Computed values

According to DFT-HSE06, TiO (space group #8) has a calculated VBM–CBM gap of 0.00 eV. At the DFT-HSE06 level, CoPbKCl$_{5}$ (space group #15) shows a calculated VBM–CBM gap of 4.03 eV. According to DFT-HSE06, CH$_{7}$N$_{7}$O$_{4}$ (space group #7) has a calculated VBM–CBM gap of 3.66 eV. According to r2SCAN+rVV10, GaYBr (space group #164) has a calculated VBM–CBM gap of 0.00 eV. According to DFT-HSE06, RuPd$_{2}$O$_{6}$ (space group #136) has a calculated VBM–CBM gap of 0.46 eV. At the DFT-HSE06 level, Sc$_{2}$Br$_{2}$Cl (space group #12) shows a calculated VBM–CBM gap of 1.21 eV. At the DFT-HSE06 level, KAgC2 (space group P4/mmm) shows a calculated VBM–CBM gap of 3.32 eV. According to DFT-HSE06, Tm$_{3}$SmRb$_{4}$Se$_{8}$ (space group #166) (remark: 4f levels left out) has a calculated VBM–CBM gap of 2.71 eV. At the DFT-HSE06 level, CsCeReN4 (space group P21/m) shows a calculated VBM–CBM gap of 2.39 eV. At the DFT-HSE06 level, Cu$_{2}$TeS$_{3}$ (space group #9) shows a calculated VBM–CBM gap of 1.55 eV. At the DFT-HSE06 level, C$_{12}$H$_{11}$NO$_{2}$S$_{2}$ (space group #2) shows a calculated VBM–CBM gap of 3.54 eV. According to DFT-r2SCAN, Ga$_{2}$Rh$_{5}$Ti (space group #139) has a calculated VBM–CBM gap of 0.00 eV. According to DFT-HSE06, CaHf15O31 (space group P1) has a calculated VBM–CBM gap of 4.90 eV. At the DFT-r2SCAN level, PtV$_{2}$Ti (space group #131) shows a calculated VBM–CBM gap of 0.00 eV. At the DFT-HSE06 level, TiF4 (space group C2/c) shows a calculated VBM–CBM gap of 7.24 eV. At the DFT-r2SCAN level, AgSrBa$_{3}$ (space group #11) shows a calculated VBM–CBM gap of 0.00 eV. At the DFT-HSE06 level, GaKF$_{4}$ (space group #62) shows a calculated VBM–CBM gap of 8.01 eV. According to DFT-r2SCAN, Co$_{2}$FeScSb$_{2}$ (space group #31) has a calculated VBM–CBM gap of 0.00 eV. According to DFT-HSE06, CuAgRb$_{2}$Br$_{4}$Cl$_{2}$ (space group #139) has a calculated VBM–CBM gap of 0.00 eV. At the DFT-HSE06 level, Na$_{3}$I$_{2}$Cl (space group #71) shows a calculated VBM–CBM gap of 4.63 eV. At the DFT-HSE06 level, MnW2Se2S4 (space group Pc) shows a calculated VBM–CBM gap of 0.46 eV. According to DFT-HSE06, BiCsGeTe$_{3}$ (space group #11) has a calculated VBM–CBM gap of 1.16 eV. At the DFT-HSE06 level, C$_{7}$H$_{16}$N$_{6}$O$_{3}$ (space group #2) shows a calculated VBM–CBM gap of 4.03 eV. At the DFT-HSE06 level, Pd$_{5}$Sr$_{15}$O$_{24}$ (space group #5) shows a calculated VBM–CBM gap of 2.82 eV.